Computed values

monolayer of AlInSe3 adopting the α-In2Se3 structure, layer sequence Se–In–Se–Al–Se from top to bottom, the polar form is the one with its fourfold metal below, uniform polarization reversal at fixed lattice, starting with the fourfold metal below and sixfold above, s is the path length over all atoms
functional: r2SCAN+rVV10
remark: not checked against measurements
ΔE at s = 0.35 Å: 9.8 meV per 5-atom cell
ΔE at s = 0.71 Å: 34.3 meV per 5-atom cell
ΔE at s = 1.07 Å: 67.1 meV per 5-atom cell
ΔE at s = 1.43 Å: 102.5 meV per 5-atom cell
ΔE at s = 1.8 Å: 137.3 meV per 5-atom cell
ΔE at s = 2.16 Å: 172.8 meV per 5-atom cell